Simulation summary

When tetragonal As2 B4 N1 P1 [P-42m, tetragonal] is calculated with r2SCAN, the electron effective mass is 0.32 m_e.
When orthorhombic Ni2 O5 Sr3 [Immm, orthorhombic] is calculated with PBE, the density of states within about 0.2 eV of the Fermi level is 0.458 states/eV per atom, the spin polarisation near the Fermi level is -58.38 % and the largest spin moment on one atom is 0.309 μB.
We ran SevenNet-0 (machine-learned potential) on cubic Ag1 Al1 Cu1 Pt1 [F-43m, cubic] and found that its volume is 15.0 Å³/atom.
We ran r2SCAN on orthorhombic C1 Si1 Sn1 Zr1 [Pmm2, orthorhombic] and found that its density is 5.584 g/cm³, its mean distance to the nearest neighbour is 2.183 Å, its lattice constant a is 3.058 Å, its lattice constant b is 3.265 Å, its lattice constant c is 7.448 Å and its mean distance from the Zr site to its 2 nearest neighbours is 2.837 Å.
When trigonal C2 Si1 W1 [P3m1, trigonal] is calculated with TPSS, the density of states within about 0.2 eV of the Fermi level is 0.335 states/eV per atom.
We ran PBE on orthorhombic Ge2 O8 Si1 Sn1 [Pmmm, orthorhombic] (-1.5% isotropic strain within the (001) plane) and found that its longest distance from O to its first shell of neighbours is 1.967 Å and its strain normal to the (001) plane is 0.366 %.
When tetragonal Ag1 In1 O1 [P4/mmm, tetragonal] is calculated with PBEsol, the density of states within about 0.2 eV of the Fermi level is 0.189 states/eV per atom and the mean Fermi velocity is 6.351 10⁵ m/s.
We ran PBE+D3(BJ) on VPtS2Se2 [Pm] and found that its formation energy is -0.55 eV/atom.